RbScO2, (110) film, about 10 Å thick (on the ordered crystal's own axes), with Cs for the outermost Rb; DFT-PBEsol; calculated E_g: 2.67 eV
Au₂Ag₂GaSn₇ [No. 8], closely spaced dopants; DFT-HSE06 (remark: doubtful: it includes the strain energy of another functional's geometry); E_int of the pair (< 0 for attraction): -0.052 eV
Hg₃Zn₅FeSe₉ [No. 8], closely spaced dopants; PET-OMat-S (machine-learned potential); E_int of the pair (< 0 for attraction): 0.101 eV
Co2AlSi2 [P-3m1], Ge substituting for Co, 1 in 12; TM (remark: doubtful: it includes the strain energy of another functional's geometry); substitution energy E_sub: 3.00 eV
LaRh₆Ge₄ [No. 187]; SCAN; electronic DOS in a window of about ±0.4 eV centered on the Fermi energy: 0.378 states/eV per atom
Ti₄Ga₂AlGe₅ [No. 5], Ti-site Nb (NbTi) (12-fold site), substitution level 1/16; SevenNet-l3i5 (machine-learned potential); substitution energy E_sub: 0.34 eV
ZrInTe [I4/mmm], (100) surface, 8.0 Å film; HSE12s (remark: doubtful); electronic DOS in a window of about ±0.2 eV centered on the Fermi energy: 0.526 states/eV per atom
ordered AgGaTe₀.₂₅S₀.₂₅Se₁.₅ [No. 1]; DFT-r2SCAN; volume: 25.6 Å³/atom
V3TeSe [Cmcm]; vdW-DF3-opt2; electronic DOS in a window of about ±0.4 eV centered on the Fermi energy: 0.781 states/eV per atom
Co₃Ni₂ZnSi₉ [No. 15], long dopant–dopant distance; r²SCAN+rVV10; electronic DOS in a window of about ±0.4 eV centered on the Fermi energy: 0.301 states/eV per atom
IrRhZnSi [No. 216], (110)-oriented surface, 8.4 Å thick; DFT-r2SCAN; work function Φ: 5.07 eV
BaGa₃Al [No. 107]; r²SCAN+SOC; electronic DOS in a window of about ±0.2 eV centered on the Fermi energy: 0.259 states/eV per atom
Ba₂HgO₂Br₂ [No. 12], (010)-oriented surface, 10.6 Å thick; DFT-PBEsol; electron affinity (EA): 1.96 eV
RuIr₄Co₃ [No. 123], (110)-oriented surface, 7.5 Å thick; DFT-r2SCAN (remark: doubtful); work function Φ: 5.02 eV
NaZrS2 [R-3m], (11-20) surface, 9.1 Å film; DFT-HSE06; electronic DOS in a window of about ±0.2 eV centered on the Fermi energy: 0.202 states/eV per atom
BaCo2Ga9 [P6/mmm], neutral Ga vacancy (10-fold site), 24-atom cell, from the pure elements; DFT-PBEsol; formation enthalpy: 1.41 eV